Simulation summary

SrAl2ZrO6 in R32
functional: GGA-PBEsol
D_calc: 5.357 g cm⁻³
average nearest-neighbor distance: 1.956 Å
unit cell dimension a: 5.262 Å
c-axis length: 12.75 Å
⟨d_NN⟩ (Al site, 6-fold coordination): 1.906 Å

Mg2CdZn2O5 in R3m, R3m order with 30% unlike pairs
functional: SevenNet-l3i5 (machine-learned potential)
cell volume per atom: 13 Å3/atom

Rb5NaSe3 in No. 189
functional: r²SCAN
heat of formation: -1.1 eV/atom

K2PdPbO4 in No. 119
functional: SevenNet-0 (machine-learned potential)
heat of formation: -0.9 eV/atom